According to r2SCAN ΔSCF on r2SCAN+rVV10 geometries, a B atom (in B2H6; bonded to 3 H, and to N of the surface) of reacted B2H6 (rearranged) on clean GaN(10$\bar{1}$0) (adsorption density 1.01 nm⁻²) (remark: not checked against measurements; other products may be lower) has a core-level B 1s binding-energy shift (relative to B bonded to 4 H and B in gaseous B2H6) of -2.24 eV, an initial-state part of the B 1s shift (relative to B bonded to 4 H and B in gaseous B2H6) of -0.13 eV and a final-state (screening) part of the B 1s shift (relative to B bonded to 4 H and B in gaseous B2H6) of -2.11 eV.